First-principles data

We ran HSE06 on LiMnMoO<sub>4</sub>F (C2/c) and found that its average altermagnetic spin splitting (HSE06) is 0.110 eV.